DFT results

r2SCAN predicts that a Zn atom (bonded to 4 O; 2.04 Å from the defect) at an O vacancy (charge 0; the missing O was bonded to 2 In and 1 Zn; nearest metals In at 1.8 Å, In at 1.9 Å, Zn at 2.0 Å, Ga at 3.0 Å and Zn at 3.4 Å) in amorphous InGaZnO4 (cooled at 3 K/ps) (remark: not checked against measurements; a learned potential made the glass; with the core hole its sign may differ) has an initial-state Zn 1s binding energy relative to the average for zinc in the defect-free film of 0.45 eV and an initial-state ΔBE(Zn 1s) vs. the same atom without the defect of 0.54 eV.